Computed values

- hydroxylated (001) face of monoclinic-phase ZrO2 bearing 7.5 bridging OH groups per square nanometer, C atom (in C9H24N3Zr; bonded to 3 H and N; one of 3 alike) of the adsorbed product of the step O-H* + Zr(NEtMe)4 → O-Zr(NEtMe)3* + HNEtMe, θ = 0.93 nm⁻²: r2SCAN ΔSCF on r2SCAN+rVV10 geometries (remark: not checked against measurements; the product may have lower forms) core-level C 1s binding-energy shift (relative to C bonded to 3 H and N in gaseous Zr(NEtMe)4, a mean over 4 such atoms) -0.62 eV, initial-state part of the C 1s shift (relative to C bonded to 3 H and N in gaseous Zr(NEtMe)4, a mean over 4 such atoms) 0.49 eV, final-state (screening) part of the C 1s shift (relative to C bonded to 3 H and N in gaseous Zr(NEtMe)4, a mean over 4 such atoms) -1.11 eV
- pristine copper (100) substrate, C atom (bonded to 3 H and N; one of 4 alike) of intact adsorbed SiMe2(NMe2)2, θ = 0.99 nm⁻²: r2SCAN ΔSCF on r2SCAN+rVV10 geometries (remark: not checked against measurements; the hole is probably overscreened in this small cell) core-level C 1s binding-energy shift (relative to C bonded to 3 H and N in gaseous SiMe2(NMe2)2, after adding the adsorbate-free surface's work function) -0.40 eV, final-state (screening) part of the C 1s shift (relative to C bonded to 3 H and N in gaseous SiMe2(NMe2)2, after adding the adsorbate-free surface's work function) -2.23 eV
- amorphous Al2O3 with 7.2 OH per nm², C atom (in C12H33N4Zr; bonded to 2 H, N and C; one of 4 alike) of reacted Zr(NEtMe)4 (turned into C12H33N4Zr (with H from the slab, on O)), coverage 0.45 per nm²: HSE06 ΔSCF on r2SCAN+rVV10 geometries (remark: not checked against measurements; one small patch, and a learned potential made the glass; the surface is metastable, as it has a lower form; other products may be lower) core-level C 1s binding-energy shift (relative to C bonded to 2 H, N and C in gaseous Zr(NEtMe)4) 0.03 eV
- pristine iridium (111) substrate, C atom (bonded to 3 H and O; one of 4 alike) of intact adsorbed Ti(OMe)4, θ = 0.98 nm⁻²: RPBE ΔSCF on r2SCAN+rVV10 geometries (remark: not checked against measurements) core-level C 1s binding-energy shift (relative to C bonded to 3 H and O in gaseous Ti(OMe)4, after adding the adsorbate-free surface's work function) -0.51 eV
- amorphous SiO2 with 4.1 F per nm², C atom (bonded to 3 H and N; C-N 1.45 Å; one of 3 alike) of intact adsorbed Hf(NEtMe)4, coverage 0.69 per nm²: HSE06 ΔSCF on r2SCAN+rVV10 geometries (remark: not checked against measurements; one small patch, and a learned potential made the glass; the surface is metastable, as it has a lower form) core-level C 1s binding-energy shift (relative to C bonded to 3 H and N in gaseous Hf(NEtMe)4, a mean over 4 such atoms) 0.54 eV
- clean RuAl(110), C atom (bonded to H and 2 C, and to Ru and Al of the surface) of intact adsorbed CoCp2, θ = 1.00 nm⁻²: PBEsol ΔSCF on r2SCAN+rVV10 geometries (remark: not checked against measurements; partly dissociated, with a bond stretched by over 18%; may be in another magnetic state; at best metastable, as a reacted form is lower) core-level C 1s binding-energy shift (relative to C bonded to 4 H in gaseous CH4, after adding the adsorbate-free surface's work function) -1.82 eV
- fluorinated bixbyite In2O3(111) slab with 3.4 bridge-site F atoms per nm² of surface, C atom (in C5HF6O2; bonded to H and 2 C) of reacted hexafluoroacetylacetone (enol) (split into C5HF6O2 (on In) and H (on O)), θ = 0.56 nm⁻²: HSE06 ΔSCF on r2SCAN+rVV10 geometries (remark: not checked against measurements; other products may be lower) core-level C 1s binding-energy shift (relative to C bonded to H and 2 C in gaseous Hhfac) -1.36 eV
- W(110) surface with a 1/2 ML (2×1) oxygen overlayer in threefold sites, C atom (in C2H5; bonded to 2 H and C, and to 2 W of the surface) of the adsorbed product of the step ZnEt2 → ZnEt* + Et*, θ = 0.88 nm⁻²: RPBE ΔSCF on r2SCAN+rVV10 geometries (remark: not checked against measurements; the product may have lower forms) core-level C 1s binding-energy shift (relative to C bonded to 3 H and C in gaseous ZnEt2, after adding the adsorbate-free surface's work function) -1.67 eV
- bare (101) surface of anatase TiO2, C atom (bonded to H, C and S; one of 2 alike) of intact adsorbed thiophene, θ = 0.86 nm⁻²: HSE06 ΔSCF on r2SCAN+rVV10 geometries (remark: not checked against measurements) core-level C 1s binding-energy shift (relative to C bonded to H, C and S in gaseous thiophene) -0.45 eV
- hydroxylated monoclinic HfO2(-111), with 2.3 terminal OH and 2.3 bridging OH per nm², C atom (bonded to 3 H and C; one of 3 alike) of intact adsorbed tBuOH, coverage 0.76 per nm²: r2SCAN ΔSCF on r2SCAN+rVV10 geometries (remark: not checked against measurements) core-level C 1s binding-energy shift (relative to C bonded to 3 H and C in gaseous tBuOH) -0.50 eV, initial-state part of the C 1s shift (relative to C bonded to 3 H and C in gaseous tBuOH) 0.65 eV, final-state (screening) part of the C 1s shift (relative to C bonded to 3 H and C in gaseous tBuOH) -1.15 eV
- 4H-SiC in P63mc, Ir on Si's site, 4H polytype, charge +1, on the Si site with 4 C at 1.88 to 1.89 Å, atom: C with 3 Si at 1.90 Å and 1 Ir at 1.98 Å, 2.0 Å from the defect: r2SCAN ΔSCF (remark: such values missed their lab check) core-level C 1s binding-energy shift (relative to the same site in the perfect crystal) 0.96 eV, core-level C 1s binding-energy shift (relative to the mean over C's sites in the perfect crystal) 0.94 eV, initial-state part of the C 1s shift (relative to the same site in the perfect crystal) 1.32 eV, final-state (screening) part of the C 1s shift (relative to the same site in the perfect crystal) -0.36 eV
- bare zinc-blende ZnS(110), C atom (bonded to O and 2 C; one of 2 alike) of intact adsorbed acetylacetone (enol), θ = 0.82 nm⁻²: HSE06 ΔSCF on r2SCAN+rVV10 geometries (remark: not checked against measurements; less sure, as electrons probably drifted into a level that the hole pulls down) core-level C 1s binding-energy shift (relative to C bonded to O and 2 C in gaseous Hacac, C-O 1.25 Å, C-C 1.43 to 1.50 Å) 0.17 eV